Simulation summary

We ran r2SCAN+rVV10 on a single Mo adatom on Au(111) under 3% of biaxial compression and found that its minimum adatom–Au distance at the TS of the lowest-barrier hop is 2.71 Å, its Δz from the clean surface's topmost atom, at the saddle point of the hop with the lowest activation energy is 2.13 Å, its Bader charge at the transition state of the lowest-barrier hop is 0.71 e and its magnitude of the adatom's Hirshfeld magnetic moment (spin only) at the easiest hop's transition state is 4.24 μ_B.
We ran HSE06 (relaxed in HSE06) + transition-state theory with r2SCAN prefactors on an O vacancy holding one H in amorphous In-Sn oxide (In:Sn = 9:1) (mean over sites) (remark: a learned potential made the glass; not checked against measurements; in r2SCAN it would probably ionise first at most sites) and found that its base-10 logarithm of the transition-state-theory rate (per second) for metal-bound H to hydroxyl conversion over the lowest barrier, q = +1, 100 °C is -3.7, its base-10 logarithm of the transition-state-theory rate (per second) for metal-bound H to hydroxyl conversion over the lowest barrier, q = +1, 250 °C is 1.0 and its base-10 logarithm of the transition-state-theory rate (per second) for metal-bound H to hydroxyl conversion over the lowest barrier, q = +1, 400 °C is 3.8.
We ran rev-vdW-DF2 on SiHI2 adsorbed on the N(CH3)2-precovered Si-terminated Mo3Si(110) surface (3.7 N(CH3)2/nm²) (in-plane cell area 1.35 nm²) (remark: the layer rearranges into a higher form than its reference, and a lower one may exist; the search may have missed a lower arrangement of the layer) and found that its shortest I–Si bond length between adsorbate and surface is 3.08 Å, its shortest Si–Mo bond length between adsorbate and surface is 2.51 Å, its shortest bond between an Si atom of the adsorbate and an Si atom of the surface is 2.65 Å, its shortest H–Mo bond length between adsorbate and surface is 1.85 Å, its largest I-Si bond length inside the adsorbate is 2.68 Å and its length of the Si–H bond in the adsorbed state is 1.67 Å.
When AlH2(dmap) adsorbed on Al-terminated Ni2Al3(10-11) (dmap: 1-dimethylamino-2-propoxide) is calculated with r2SCAN+rVV10//rev-vdW-DF2 (remark: the same calculation in rev-vdW-DF2 missed its lab check), the ΔE_ads (negative for stable adsorption) is -2.91 eV and the energy of formation from Al(s), CH4(g), H2O(g), NH3(g) and H2(g) is 1.38 eV.
We ran optB88-vdW//rev-vdW-DF2 on Al-terminated NiAl(100) slab with adsorbed cyclo[CH2CH2CH2CH2CH] (remark: the same calculation in rev-vdW-DF2 missed its lab check) and found that its ΔE_form (ref. CH4(g) and H2(g)) is 2.89 eV.
We ran r2SCAN+rVV10 on the band of the bend of NH bonded to three Ta (mixed with the symmetric Ta-N stretch of NH bonded to three Ta; the 2nd highest in wavenumber of 3 such; 10 modes per cell) on θ-TaN(0001), with a full layer of NH in the places of the next N (in-plane cell area of 0.9 nm²) (remark: such values missed their lab check in r2SCAN+rVV10; an idealized termination) and found that its mean harmonic wavenumber weighted by IR intensity is 724 cm^-1 and its harmonic wavenumber with deuterium substituted for hydrogen is 620 cm^-1.
We ran r2SCAN+rVV10 on WF6 adsorbed on GaN(10-10) with one NH2 on each top Ga and one H on each top N (molecular adsorption, coverage 1.01 nm⁻²) (remark: not checked against measurements; a bond of the surface opens) and found that its binding energy to the surface (negative if bound) is -1.60 eV.
When the aqueous [Ge(C9H6NO)(OH)3] complex (trigonal bipyramidal, singlet, ligand bound by 1 phenolic O and 1 ring N; ligand, in any protonation state: 8-hydroxyquinolinate) is calculated with B3LYP-D4/C-PCM with no outer waters, the bond length r(O-H) at the H bearing the most positive charge is 0.971 Å, the zero-point energy is 452.4 kJ mol⁻¹ and the CN(Ge) is 5.